Calculated properties

Q: What does ωB97M-V//PBE0-D3(BJ) give for the gas-phase reaction InF3(NH2Me) → InF3 + MeNH2 (remark: this method missed its lab check)?
A: The reaction enthalpy for bond cleavage at 298 K is 150.7 kJ/mol, the free energy change ΔG for the reaction at 298 K, 1 bar is 109 kJ/mol, the free energy change ΔG for the reaction at 500 K, 1 bar is 79 kJ/mol and the free energy change ΔG for the reaction at 700 K, 1 bar is 49 kJ/mol.

Q: What does r²SCAN-D4//PBE0-D3(BJ) give for the gas-phase reaction TiF4(OMe2) → TiF4 + Me2O (remark: not checked against measurements)?
A: The reaction enthalpy for bond cleavage at 298 K is 61.4 kJ/mol.

Q: What does r²SCAN-D4//PBE0-D3(BJ) give for the gas-phase reaction ScCl2(NCO) → ScCl2 + NCO (remark: not checked against measurements)?
A: The reaction enthalpy for bond cleavage at 298 K is 496.0 kJ/mol.

Q: What does r²SCAN-D4//PBE0-D3(BJ) give for the gas-phase reaction Cr(CO)5(N2) → Cr(CO)5 + N2 (remark: this method missed its lab check)?
A: The reaction enthalpy for bond cleavage at 298 K is 100.2 kJ/mol.

Q: What does CCSD(T)//PBE0-D3(BJ) give for the gas-phase reaction BCl(NMe2)2 → B(NMe2)2 + Cl (remark: not checked against measurements)?
A: The reaction enthalpy for bond cleavage at 298 K is 503.7 kJ/mol.

Task: estimate the r²SCAN-D4//PBE0-D3(BJ) result for the gas-phase reaction PH2(vinyl) → PH2 + vinyl (remark: not checked against measurements).
Answer: reaction enthalpy for bond cleavage at 298 K 312.5 kJ/mol

Q: What does ωB97M-V//PBE0-D3(BJ) give for the gas-phase reaction Ta(NtBu)Et3 → Ta(NtBu)Et2 + Et?
A: The reaction enthalpy for bond cleavage at 298 K is 310.8 kJ/mol, the free energy change ΔG for the reaction at 298 K, 1 bar is 258 kJ/mol, the free energy change ΔG for the reaction at 500 K, 1 bar is 220 kJ/mol and the free energy change ΔG for the reaction at 700 K, 1 bar is 182 kJ/mol.

Q: What does ωB97M-V//PBE0-D3(BJ) give for the gas-phase reaction BMe2Ph → BMe2 + Ph (remark: not checked against measurements)?
A: The reaction enthalpy for bond cleavage at 298 K is 492.8 kJ/mol, the free energy change ΔG for the reaction at 298 K, 1 bar is 437 kJ/mol, the free energy change ΔG for the reaction at 500 K, 1 bar is 398 kJ/mol and the free energy change ΔG for the reaction at 700 K, 1 bar is 358 kJ/mol.

Q: What does ωB97M-V//PBE0-D3(BJ) give for the gas-phase reaction WOCl4 → WOCl3 + Cl?
A: The reaction enthalpy for bond cleavage at 298 K is 269.1 kJ/mol, the free energy change ΔG for the reaction at 298 K, 1 bar is 221 kJ/mol, the free energy change ΔG for the reaction at 500 K, 1 bar is 189 kJ/mol and the free energy change ΔG for the reaction at 700 K, 1 bar is 157 kJ/mol.

Q: What does ωB97M(2)//PBE0-D3(BJ) give for the gas-phase reaction InBr3(OMe2) → InBr3 + Me2O (remark: this method missed its lab check)?
A: The reaction enthalpy for bond cleavage at 298 K is 94.5 kJ/mol.

Task: estimate the PBE0-D3(BJ) result for the gas-phase reaction CoI(CO)4 → Co(CO)4 + I.
Answer: reaction enthalpy for bond cleavage at 298 K 150.1 kJ/mol and reaction entropy at 298 K and 1 bar 143 J/(mol K)

Q: What does PBE0-D3(BJ) give for the gas-phase reaction TaCl2(OiPr)3 → TaCl(OiPr)3 + Cl?
A: The reaction enthalpy for bond cleavage at 298 K is 435.9 kJ/mol and the reaction entropy at 298 K and 1 bar is 147 J/(mol K).

Q: What does PBE0-D3(BJ) give for the gas-phase reaction TiCl3(OH) → TiCl3 + OH (remark: not checked against measurements)?
A: The reaction enthalpy for bond cleavage at 298 K is 412.4 kJ/mol and the reaction entropy at 298 K and 1 bar is 137 J/(mol K).

Q: What does ωB97M(2)//PBE0-D3(BJ) give for the gas-phase reaction SnMe3(vinyl) → SnMe3 + vinyl (remark: not checked against measurements)?
A: The reaction enthalpy for bond cleavage at 298 K is 330.1 kJ/mol.

Task: estimate the CCSD(T)//PBE0-D3(BJ) result for the gas-phase reaction V(iBu)Cl3 → VCl3 + iBu (remark: the program warned about an electronic state).
Answer: reaction enthalpy for bond cleavage at 298 K 208.5 kJ/mol

Task: estimate the ωB97M-V//PBE0-D3(BJ) result for the gas-phase reaction GaMe2(acac) → GaMe(acac) + Me (acac: acetylacetonato) (remark: not checked against measurements).
Answer: reaction enthalpy for bond cleavage at 298 K 331.8 kJ/mol, free energy change ΔG for the reaction at 298 K, 1 bar 283 kJ/mol, free energy change ΔG for the reaction at 500 K, 1 bar 249 kJ/mol and free energy change ΔG for the reaction at 700 K, 1 bar 215 kJ/mol

Task: estimate the ωB97M-V//PBE0-D3(BJ) result for the gas-phase reaction BH2Br → BHBr + H (remark: not checked against measurements).
Answer: reaction enthalpy for bond cleavage at 298 K 441.1 kJ/mol, free energy change ΔG for the reaction at 298 K, 1 bar 405 kJ/mol, free energy change ΔG for the reaction at 500 K, 1 bar 380 kJ/mol and free energy change ΔG for the reaction at 700 K, 1 bar 354 kJ/mol

Task: estimate the PBE0-D3(BJ) result for the gas-phase reaction Te(NMe2) → Te + NMe2 (remark: not checked against measurements; spin-orbit coupling is treated only roughly).
Answer: reaction enthalpy for bond cleavage at 298 K 187.4 kJ/mol and reaction entropy at 298 K and 1 bar 131 J/(mol K)

Task: estimate the r²SCAN-D4//PBE0-D3(BJ) result for the gas-phase reaction Mo(CO)5(NMe3) → Mo(CO)5 + NMe3 (remark: this method missed its lab check).
Answer: reaction enthalpy for bond cleavage at 298 K 127.5 kJ/mol

Task: estimate the PBE0-D3(BJ) result for the gas-phase reaction HfCl4(OMe2) → HfCl4 + Me2O (remark: not checked against measurements).
Answer: reaction enthalpy for bond cleavage at 298 K 64.6 kJ/mol and reaction entropy at 298 K and 1 bar 149 J/(mol K)

Task: estimate the ωB97M-V//PBE0-D3(BJ) result for the gas-phase reaction SiF4(CO) → SiF4 + CO (remark: not checked against measurements; a ligand is only loosely held).
Answer: reaction enthalpy for bond cleavage at 298 K 3.5 kJ/mol, free energy change ΔG for the reaction at 298 K, 1 bar -25 kJ/mol, free energy change ΔG for the reaction at 500 K, 1 bar -48 kJ/mol and free energy change ΔG for the reaction at 700 K, 1 bar -71 kJ/mol

Task: estimate the r²SCAN-D4//PBE0-D3(BJ) result for the gas-phase reaction RuCp(allyl)(CO) → RuCp(allyl) + CO (remark: this method missed its lab check).
Answer: reaction enthalpy for bond cleavage at 298 K 235.3 kJ/mol

Q: What does CCSD(T)//PBE0-D3(BJ) give for the gas-phase reaction SnH3(NEtMe) → SnH2(NEtMe) + H?
A: The reaction enthalpy for bond cleavage at 298 K is 300.8 kJ/mol.

Q: What does r²SCAN-D4//PBE0-D3(BJ) give for the gas-phase reaction BMe2(NMe2) → BMe(NMe2) + Me (remark: not checked against measurements)?
A: The reaction enthalpy for bond cleavage at 298 K is 390.5 kJ/mol.

Q: What does PBE0-D3(BJ) give for the gas-phase reaction ZnCl(OMe) → ZnCl + OMe (remark: not checked against measurements)?
A: The reaction enthalpy for bond cleavage at 298 K is 316.1 kJ/mol and the reaction entropy at 298 K and 1 bar is 149 J/(mol K).

Q: What does PBE0-D3(BJ) give for the gas-phase reaction Cu(hfac)(py) → Cu(hfac) + pyridine (hfac: hexafluoroacetylacetonato, py: pyridine) (remark: this method missed its lab check)?
A: The reaction enthalpy for bond cleavage at 298 K is 153.8 kJ/mol and the reaction entropy at 298 K and 1 bar is 161 J/(mol K).

Q: What does ωB97M(2)//PBE0-D3(BJ) give for the gas-phase reaction Pt(CO)3(PEt3) → Pt(CO)3 + PEt3 (remark: not checked against measurements)?
A: The reaction enthalpy for bond cleavage at 298 K is 132.9 kJ/mol.

Q: What does ωB97M-V//PBE0-D3(BJ) give for the gas-phase reaction WOCl4(py) → WOCl4 + pyridine (py: pyridine) (remark: this method missed its lab check)?
A: The reaction enthalpy for bond cleavage at 298 K is 98.7 kJ/mol, the free energy change ΔG for the reaction at 298 K, 1 bar is 47 kJ/mol, the free energy change ΔG for the reaction at 500 K, 1 bar is 11 kJ/mol and the free energy change ΔG for the reaction at 700 K, 1 bar is -24 kJ/mol.

Q: What does PBE0-D3(BJ) give for the gas-phase reaction ZrCl3(NEtMe) → ZrCl2(NEtMe) + Cl (remark: not checked against measurements)?
A: The reaction enthalpy for bond cleavage at 298 K is 484.8 kJ/mol and the reaction entropy at 298 K and 1 bar is 132 J/(mol K).

Q: What does r²SCAN-D4//PBE0-D3(BJ) give for the gas-phase reaction LuI3 → LuI2 + I (remark: not checked against measurements)?
A: The reaction enthalpy for bond cleavage at 298 K is 369.1 kJ/mol.

Task: estimate the CCSD(T)//PBE0-D3(BJ) result for the gas-phase reaction ReBr2 → ReBr + Br (remark: a ground state's spin is unsure).
Answer: reaction enthalpy for bond cleavage at 298 K 399.9 kJ/mol

Q: What does ωB97M(2)//PBE0-D3(BJ) give for the gas-phase reaction GaMe2I → GaMe2 + I (remark: not checked against measurements)?
A: The reaction enthalpy for bond cleavage at 298 K is 334.2 kJ/mol.